Q: What does DD-RSH-CAM give for V_Te in Sc2TeS2 (Immm) (remark: further charges may be stable)?
A: The E(+2/+1) - E_VBM is 1.67 eV, the E_CBM - E(+2/+1) is 0.10 eV, the E(+1/0) - E_VBM is 1.74 eV and the E_CBM - E(+1/0) is 0.03 eV.

Q: What does r²SCAN with HSE06 band edges give for Ge vacancy in Ge3N4 (P31c) (site 6c at 0.09 0.83 0.3, in equilibrium with the phases into which the crystal would decompose) (remark: further charges may be stable)?
A: The defect formation enthalpy with the Fermi energy at midgap is 6.55 eV.

Task: estimate the r²SCAN with HSE06 band edges result for S_O in monoclinic dysprosium oxide (C2/m) (2a (0, 0, 0), allowed μi giving the lowest defect ΔHf) (remark: further charges may be stable).
Answer: defect formation enthalpy with the Fermi energy at midgap 1.26 eV

Q: What does r²SCAN+rVV10 give for chalcopyrite In0.5Ga0.5Sb (101) (outermost layer half a layer of Sb, subsurface Ga, from the bulk band edges)?
A: The E_vac − E_VBM is 4.61 eV.